Computed values

With PBEsol, we obtain for the face-centered cubic lanthanum(001) surface (5.1 Å thick film) a workfunction of 2.9 eV. Experimentally, La (P63/mmc) has a work function of 3.3 eV (value at 0 K).
With r²SCAN, we obtain for the (010) surface of HfTa2ZrNbC5 [Imm2] (9.0 Å film) a workfunction of 3.4 eV.
Calculations on the Ni$_{3}$Pd$_{2}$(001) surface [C2/m] (16.4 Å thick film) with PBE yield a workfunction of 4.8 eV.
With PBEsol, we obtain for the Ni$_{4}$MoTi(110) surface [C2/m] (7.5 Å thick film) a workfunction of 4.6 eV.
With RPBE, we obtain for the Ni$_{4}$Pt(100) surface [C2/m] (10.8 Å thick film) a workfunction of 4.4 eV.
With LDA, we obtain for a two-dimensional structure of SnZrS$_{2}$Se$_{2}$ [Pm] (3-layer) (remark: doubtful) a workfunction of 6.3 eV.
With PBE, we obtain for a (001) thin film of palladium (roughly 10 Å in thickness, outermost Pd sites occupied by Au) a workfunction of 5.3 eV.
With WC, we obtain for the SnSi$_{2}$CGe$_{2}$(100) surface [Imm2] (7.7 Å thick film) a workfunction of 4.7 eV.
Calculations on the SnTiSe(11$\bar{2}$0) surface [P3m1] (5.0 Å thick film) with LDA yield a workfunction of 4.4 eV.
Calculations on the B11 CuTi(100) surface (4.6 Å thick film) with PBE yield a workfunction of 3.7 eV.
Calculations on the ZrHf$_{4}$C$_{2}$N$_{3}$(010) surface [Imm2] (4.6 Å thick film) with PBE yield a workfunction of 2.7 eV.
With PBEsol, we obtain for the epsilon-iron monosilicide(001) surface (4.4 Å thick film) (remark: doubtful) a workfunction of 4.7 eV.
With PBEsol, we obtain for the W$_{2}$GeSi(11$\bar{2}$0) surface [P$\bar{6}$m2] (6.3 Å thick film) a workfunction of 4.5 eV.
With LDA, we obtain for the (11-20) surface of TaMoC2 [P-6m2] (7.3 Å film) a workfunction of 4.4 eV.
Calculations on a two-dimensional structure of tungsten telluride with RPBE yield a workfunction of 4.3 eV.
With PBE, we obtain for the Cu$_{5}$Pt(010) surface [C2/m] (11.8 Å thick film) a workfunction of 4.5 eV.